Computed values

DFT (PBEsol) gives S at the N position (next to 3 In and 3 Sc) in ordered Sc₀.₇₅In₀.₂₅N (R-3m, rhombohedral) (substitution level 1/16) an a-axis lattice constant of 3.227 Å, a unit-cell edge length c of 31.53 Å, an average nearest-neighbor distance at the 6-coordinate dopant site of 2.447 Å and a relative variation of the volume per atom of 3.182 %.
DFT (PBEsol) predicts that Mo at the Ti position in Ti₂NbCN₂ (Immm, orthorhombic) (dopant: Mo, 10%) has an a-axis lattice constant of 3.032 Å, a b-axis length of 4.296 Å, a unit-cell edge length c of 9.155 Å, an average nearest-neighbor distance at the 6-coordinate dopant site of 2.170 Å and a relative variation of the volume per atom of 0.336 %.
DFT-LDA gives ZnTe (110) (F-43m, cubic) (10.9 Å thick) an E_vac − E_CBM of 3.98 eV. When ZnTe (cubic, F-43m) is measured, the electron affinity is 3.53 eV (298 K).
DFT (PBEsol) gives rhombohedral LaAlO₃ (11-20) (5.4 Å thick) a surface formation energy of 1.29 J/m².
PBE+D3 predicts that 4H-SiC (10-10) (H-terminated 5.4 Å slab) has an ionisation energy of 5.10 eV.
optB88-vdW gives ordered WS₀.₅Se₁.₅ (Pmc2₁, orthorhombic) (remark: doubtful) an electron effective mass m* of 0.51 mₑ.
revPBE gives Se at the N position (next to 3 Si) in Hf₃Si₃N₈ (R3, rhombohedral) (substitution level 1/16) a calculated largest energy gap near the Fermi level of 2.249 eV and a calculated gap between the highest occupied and lowest unoccupied levels of 0.000 eV.
DFT (PBEsol) predicts that ordered In₀.₂Ga₀.₈P (11-20) (R3m, rhombohedral) (7.8 Å thick) has an average nearest-neighbour interatomic distance of 2.351 Å, a film thickness measured between the outermost atomic centers of 6.841 Å and a minimum distance between any two atoms of 2.319 Å.
r2SCAN meta-GGA gives CsBaI₃ (010) (Pnma, orthorhombic) (10.5 Å thick) an E_vac − E_CBM of 1.88 eV.
DFT (PBE) predicts that ordered Na₀.₇₅Li₀.₂₅Cl (Pm-3m, cubic) has a D_calc of 2.059 g/cm3, an average nearest-neighbour interatomic distance of 2.800 Å, an a-axis lattice constant of 5.599 Å, a mean nearest-neighbour (NN) distance of sodium for a coordination number of 6 of 2.800 Å and a mean nearest-neighbour (NN) distance of lithium for a coordination number of 6 of 2.800 Å.
DFT (PBE) predicts that Ga₂Al₂As₃P (Fmm2, orthorhombic) has an arithmetic mean of the Voigt and Reuss shear moduli of 42.30 GPa, an E_Hill of 105.0 GPa, an E_mix (ref. GaAlAs₂ and GaAlP₂, both P-4m2) of 3.936 meV/atom, a VRH Poisson's ratio of 0.242, a hardness (Vickers, empirical estimate) of 6.387 GPa and an isotropic aggregate VP of 5.522 km s⁻¹.
PW91 predicts that In₂NAs (11-20) (R3m, rhombohedral) (3.9 Å thick) has an E_vac − E_CBM of 3.88 eV.